Computed values

Within DFT-r2SCAN, the (210) surface of TiCuSi (Pnma) is found to have a work function of 4.58 eV.
The (21-30) face of Ti2Cu3Al (No. 194) was studied in DFT-r2SCAN, where its work function equals 4.07 eV.